First-principles data

With PBEsol ΔSCF on r²SCAN+rVV10 geometries, we obtain for a C atom (in C3NiO3; bonded to O and Ni, and to Ni of the surface; one of 2 alike) of reacted Ni(CO)4 (split into C3NiO3 (on Al and Ni) and CO (on Ni)) on bare NiAl(110) (coverage 1.08 per nm²) (remark: not checked against measurements; other products may be lower) a carbon 1s binding energy plus the work function of the adsorbate-free surface, relative to the 1s binding energy of carbon bonded to oxygen and nickel in Ni(CO)4 vapor of -3.27 eV. Calculations on the reaction SiH3(NiPr2) → C6H16NSi* + H* (by C-H scission; SiH3(NiPr2) = (diisopropylamino)silane) at a full inhibitor layer of aniline (bound by aniline → C6H6N* + ½ H2; 5.4 per nm²) on bare Cu(111) surface (surface cell area 1.48 nm², p = 10 Pa) with transition-state theory on r²SCAN+rVV10 (remark: not checked against measurements; a surface atom is drawn up, over an unknown barrier; from a constrained structure, not a true saddle; with estimated vibrations) yield an Arrhenius activation energy of the reaction from the adsorbed state at 250 °C of 3.45 eV, a log10 of the prefactor of the reaction from the adsorbed state in s⁻¹ at 250 °C of 12.4, a common logarithm of the forward reaction rate coefficient (per second, from the adsorbed state) at 250 °C of -20.9 and a log10 of the reaction probability per surface collision at 250 °C of -35.6. With DFT-LDA, we obtain for ZrO2 (polar orthorhombic Pca2₁) doped with Ni on 3.12% of the cation sublattice and charge-balanced by vacancies on 1.56% of O sites (σ = 0, Zr31NiO63 SQS (one configuration), monodomain, direction 1 = longest axis, direction 3 = +P defined from the fluorite structure) (remark: not checked against measurements) a piezoelectric coefficient d33 of -3.1 pm/V, a piezoelectric coefficient d31 of -0.4 pm/V, a piezoelectric coefficient d32 of -2.9 pm/V, a piezoelectric coefficient d15 of -1.6 pm/V, a piezoelectric coefficient d24 of 9.4 pm/V and a d33,f with in-plane substrate clamping, along c of -4.26 pm/V. With r²SCAN+rVV10, we obtain for the reaction RuO4 → RuO3* + O* at a full inhibitor layer of pyrrole (bound by pyrrole → C4H4N* + ½ H2; 3.9 per nm²), less one molecule per cell, on clean TiN(100) (1.78 nm² periodic slab model) (remark: not checked against measurements; an unconfirmed saddle; the inhibitors move aside, over an unknown barrier) a transition-state level, with the zero of energy at the separated reactants of -5.55 eV and an ETS(inhibited) − ETS(uninhibited), each at its best site of 1.44 eV.